First-principles data

compound	space group	system	theory	remark	isotropic ⁷³Ge hyperfine constant [MHz]	⁷³Ge axial hyperfine parameter b (defined by A∥ = a + 2b) [MHz]
wurtzite AlN	P63mc	Ge on Al's site next to O on N's site, charge +1, spin 1/2, about Cs symmetry, nucleus: Ge with 3 N at 1.89 to 1.90 Å, part of the defect and with the most spin	r2SCAN on HSE06 geometries	this charge is never the stable one; the isotropic part lacks core polarization	-562	-21.3